We ran r²SCAN on Sᵢ in tetragonal moly disilicide (I4/mmm, #139) (sulfur in its most stable position, adjacent to 3 Si and 3 Mo, with off-site displacement of host Si) and found that its q_Bader(S) is -1.44 e and its V_Bader(S) is 14.7 Å^3.
We ran r²SCAN on r²SCAN+rVV10 geometries on an S atom (bonded to 2 H, and to Al of the surface; donating 2 H bonds to F) of intact adsorbed H2S on AlN(0001), with three F for every four top Al atoms (coverage 1.00 per nm²) (remark: the slab has an unscreened polarization field; a bond of the surface opens) and found that its net Bader charge of the sulfur atom in the ground state is -0.23 e, its net Bader charge of the core-ionized sulfur atom, core-hole charge included is -0.21 e and its Bader electrons gained by the adsorbate upon core-hole creation (overestimates the charge transfer) is 0.22.
When the S_O-Sn_Hf associate in baddeleyite-type hafnium(IV) oxide (charge 0, on the O site with 3 Hf at 2.04 to 2.14 Å, atom: S with 1 Sn at 2.31 Å, 4 Hf at 2.43 to 3.12 Å and 6 O at 2.69 to 2.89 Å, part of the defect) is calculated with r²SCAN, the net Bader charge on S in the ground state is -1.00 e.
We ran r²SCAN (VASP) on sulfur substituting for carbon at a (0001) quadruple Shockley-type stacking fault, (4,4) in Zhdanov notation, in hexagonal carborundum (P6₃mc, #186) (4H polytype, Zhdanov notation read towards the Si face, charge state 0) (remark: the charge may not stay on the guest) and found that its sulfur Bader net charge at the nearest site to the fault plane is -1.6 e, its d_min(S–Si) at the site closest to the fault plane is 2.191 Å, its off-site shift Δr(S) at the site closest to the fault is 0.02 Å, its Bader charge of S far from the fault is -1.6 e, its d_min(S–Si) far from the fault is 2.161 Å and its distance of the S atom from its ideal site in the bulk-like region far from the fault is 0.07 Å.
We ran r²SCAN on S on N's site next to a vacancy of B in BN (F-43m) (charge -2, atom: S with 3 B at 1.79 Å, part of the defect) and found that its net Bader charge on S in the ground state is -1.24 e.